Calculated properties

Cr2InAs3 (space group Immm, #71) was studied in r2SCAN+rVV10, where its ΔE_f equals -0.17 eV/atom.
BaCdInBi2 (space group R-3m, #166) was studied in r2SCAN+rVV10, where its ΔE_f equals -0.53 eV/atom.
Within r2SCAN meta-GGA, CaLa2Fe3Ru3Ge6 (space group I-4m2, #119) is found to have a ΔE_f of -0.52 eV/atom.
Within r2SCAN meta-GGA, Sr2B (space group Cmcm, #63) is found to have a ΔE_f of -0.05 eV/atom.
Within r2SCAN meta-GGA, Ta4Mn7Si (space group P-3m1, #164) is found to have a ΔE_f of -0.21 eV/atom.
Within r2SCAN+rVV10, Lu2HgSiO6 (space group C2/c, #15) is found to have a ΔE_f of -2.96 eV/atom.
Within r2SCAN meta-GGA, CaMgO2 (space group P4/n, #85) is found to have a ΔE_f of -2.98 eV/atom.
Within r2SCAN meta-GGA, PbSi6 (space group P-3m1, #164) is found to have a ΔE_f of 0.02 eV/atom.
Within r2SCAN meta-GGA, FeCoAg2 (space group P4mm, #99) is found to have a ΔE_f of -0.08 eV/atom.
InAlO3 (space group R3c, #161) (non-spin-polarized) was studied in r2SCAN+U, where its ΔE_f equals -2.61 eV/atom.
Within r2SCAN meta-GGA, Ca5GeP2 (space group Cmce, #64) is found to have a ΔE_f of -1.04 eV/atom.
Within r2SCAN meta-GGA, Y2MgO4 (space group P-3m1) is found to have a ΔE_f of -3.54 eV/atom.
Sr3Au2O4 (space group P42/nmc, #137) was studied in r2SCAN meta-GGA, where its ΔE_f equals -2.04 eV/atom.
Within r2SCAN+rVV10, CrBi3As (space group C2/m) is found to have a ΔE_f of -0.09 eV/atom.
In3O5 (space group P1, #1) was studied in r2SCAN meta-GGA, where its ΔE_f equals -1.65 eV/atom.
Zr3N4 (space group Cmcm, #63) was studied in r2SCAN meta-GGA, where its ΔE_f equals -1.78 eV/atom.
GaSbSe (space group Pm) was studied in r2SCAN meta-GGA, where its ΔE_f equals -0.42 eV/atom.
Within r2SCAN meta-GGA, ordered Fe5Ge1.5Si1.5 (space group P-62m, #189) is found to have a ΔE_f of -0.06 eV/atom.
Co3SnSi (space group R-3m) was studied in r2SCAN meta-GGA, where its ΔE_f equals -0.03 eV/atom.
YNbO4 (space group P2/c, #13) was studied in SCAN, where its ΔE_f equals -3.49 eV/atom.
Within r2SCAN+rVV10, Rh5As2 (space group Cmcm, #63) is found to have a ΔE_f of -0.37 eV/atom.
Within r2SCAN meta-GGA, CoPtIn (space group Cmcm, #63) is found to have a ΔE_f of -0.23 eV/atom.
Sc2TcO5 (space group C2/c, #15) was studied in r2SCAN meta-GGA, where its ΔE_f equals -2.97 eV/atom.
CuMnOSe (space group Pmmn, #59) was studied in r2SCAN meta-GGA, where its ΔE_f equals -1.05 eV/atom.
ZrFeSi (space group P4/nmm, #129) was studied in r2SCAN meta-GGA, where its ΔE_f equals -0.70 eV/atom.
defect chalcopyrite ZnGa2Se4 was studied in r2SCAN meta-GGA, where its ΔE_f equals -0.77 eV/atom.
Within r2SCAN meta-GGA, ZrNbMoN5 (space group P4mm, #99) is found to have a ΔE_f of -0.90 eV/atom.
Within r2SCAN+rVV10, Cu3Sn2O5 (space group Cmc21, #36) is found to have a ΔE_f of -1.22 eV/atom.
ordered Ba0.5Ca0.5Si2 (space group Pnma, #62) was studied in LAK, where its ΔE_f equals -0.29 eV/atom.
Within r2SCAN+rVV10, Pt4CuSb3 (space group P4/mmm, #123) is found to have a ΔE_f of -0.15 eV/atom.
Li3O (space group P-3m1, #164) was studied in r2SCAN meta-GGA, where its ΔE_f equals -1.38 eV/atom.
SrMoO2 (space group P4/mmm, #123) was studied in r2SCAN+U, where its ΔE_f equals -2.26 eV/atom.